Task: estimate the r2SCAN result for Sn3Ag5Ba2 [Ibam].
Answer: plasma energy ħω_p 2.61 eV, vF,rms 4.00 ×10⁵ m/s, ρλ 31.4 ×10⁻¹⁶ Ω m², lowest plasma frequency ωp 2.48 eV, largest principal plasma frequency 2.81 eV and ρλ product along the best axis 26.9 ×10⁻¹⁶ Ω m²

Task: estimate the r2SCAN result for Sr3Pt4In4 [Immm].
Answer: plasma energy ħω_p 3.85 eV, vF,rms 5.71 ×10⁵ m/s, ρλ 20.0 ×10⁻¹⁶ Ω m², lowest plasma frequency ωp 3.29 eV, largest principal plasma frequency 4.37 eV and ρλ product along the best axis 14.8 ×10⁻¹⁶ Ω m²

Q: What does r2SCAN give for MnMo5Nb6 [Immm]?
A: The plasma energy ħω_p is 4.59 eV, the vF,rms is 4.67 ×10⁵ m/s, the ρλ is 12.1 ×10⁻¹⁶ Ω m², the lowest plasma frequency ωp is 3.41 eV, the largest principal plasma frequency is 5.74 eV and the ρλ product along the best axis is 8.28 ×10⁻¹⁶ Ω m².

Task: estimate the r2SCAN result for Ga3PtRh [Immm].
Answer: plasma energy ħω_p 5.25 eV, vF,rms 7.35 ×10⁵ m/s, ρλ 13.8 ×10⁻¹⁶ Ω m², lowest plasma frequency ωp 3.92 eV, largest principal plasma frequency 6.58 eV and ρλ product along the best axis 9.53 ×10⁻¹⁶ Ω m²